formula & symmetry & system & theory & remark & κ$_{L}$ at room temperature with 1 × 10²¹ defects/cm³ [W/m·K] \\
\hline
3C-SiC & #216 & substitutional cadmium impurity at the silicon site ($\mathrm{Cd_{Si}}$), charge state -2, free-carrier scattering neglected & r²SCAN + T-matrix and Boltzmann transport & this method missed its lab check on dopants that give free carriers; the defect's scattering is probably a little low; may not be converged in the phonon mesh; rough, as it's largely extrapolated to long waves & 69.6 \\